[DFT-r2SCAN] Ir4 Sn1 Ti1 Zn2 [P4/mmm, tetragonal]: colour CIELAB (L*) = 78, colour CIELAB (a*) = -2, colour CIELAB (b*) = 1, colour CIELAB (C*) = 2
[DFT-r2SCAN] Hf1 In1 Mg1 Rh1 [P4mm, tetragonal]: nearest neighbours (Hf–Rh) = 2.73 Å, nearest neighbours (Mg–Rh) = 2.76 Å, nearest neighbours (Mg–In) = 3.10 Å